Computed values

crystal	symmetry	system	method	calculated largest gap near EF [eV]	calculated HOMO-LUMO gap [eV]	lab value
MgZnO2	P-4m2	neutral Mg-on-Zn antisite, 32-atom cell	HISS	4.569	4.569	Mg0.5Zn0.5O (alloy): band gap 4.5 eV (film)